Calculated properties

The (010) surface of Al4P2AsSb in Cm (4.1 Å film) was studied in PET-OMAD-S+D3(BJ) (machine-learned potential), where its surface energy equals 0.90 J/m2.
Within PET-OMAD-S (machine-learned potential), the (110) surface of delta-TiH₂ in Fm3̄m, No. 225 (7.7 Å film) is found to have a surface energy of 1.76 J/m2.
Within PBE, the (100) surface of Sr2Ca2SiGe in Pmn21 (4.9 Å film) (remark: doubtful: it includes the strain energy of another functional's geometry) is found to have a surface energy of 0.56 J/m2.
Within PBE, the (100) surface of RhPd2 in C2/m (6.7 Å film) is found to have a surface energy of 1.75 J/m2.
Within r²SCAN+D3(BJ), the (110) surface of SrZn2N2 in P2/m (7.6 Å film) (remark: doubtful: it includes the strain energy of another functional's geometry) is found to have a surface energy of 0.51 J/m2.
Within PBE, the (11-20) surface of Nb2MoCN2 in P-6m2 (5.9 Å film) is found to have a surface energy of 2.58 J/m2.
Within PBE, the (001) surface of orthorhombic AuCuIn in Cmcm, No. 63 (11.3 Å film) is found to have a surface energy of 0.76 J/m2.
Within PET-OMat-S (machine-learned potential), the (010) surface of monoclinic Mg₂Hg₂ZnTe₅ in Cm, No. 8 (4.5 Å film) is found to have a surface energy of 0.17 J/m2.
The (010) surface of monoclinic Sn₂Ge₂SeTe₃ in Cm, No. 8 (10.8 Å film) was studied in LDA (remark: doubtful: it includes the strain energy of another functional's geometry), where its surface energy equals 0.43 J/m2.
The (112̄0) surface of hexagonal NbSiC₂ in P6₃mc, No. 186 (6.4 Å film) was studied in PBE (remark: doubtful: it includes the strain energy of another functional's geometry), where its surface energy equals 1.53 J/m2.
The (112̄0) surface of trigonal GaInSb₂ in P3m1, No. 156 (6.6 Å film) was studied in PBE (remark: doubtful: it includes the strain energy of another functional's geometry), where its surface energy equals 0.29 J/m2.
The (100) surface of orthorhombic NiGe in Pnma (10.6 Å film) was studied in PW91 (remark: doubtful: it includes the strain energy of another functional's geometry), where its surface energy equals 1.63 J/m2.
Within LDA, the (112̄0) surface of rhombohedral YAgF₄ in R3̄m, No. 166 (4.0 Å film) (remark: doubtful: it includes the strain energy of another functional's geometry) is found to have a surface energy of 0.53 J/m2.
The (110) surface of tetragonal ScAlN₂ in P4/mmm, No. 123 (8.6 Å film) was studied in PBEsol, where its surface energy equals 1.17 J/m2.
Within MACE-MPA-0+D3(BJ) (machine-learned potential), the (001) surface of monoclinic ZnSnO₃ in C2/m, No. 12 (6.0 Å film) is found to have a surface energy of 0.91 J/m2.
Within PBEsol, the (112̄0) surface of rhombohedral Zn₂SSe in R3m, No. 160 (3.9 Å film) is found to have a surface energy of 0.37 J/m2.